First-principles data

- MgLa2 [Cmcm], -1% biaxial strain in the (001) plane: r2SCAN meta-GGA atomic volume 33 Å³/atom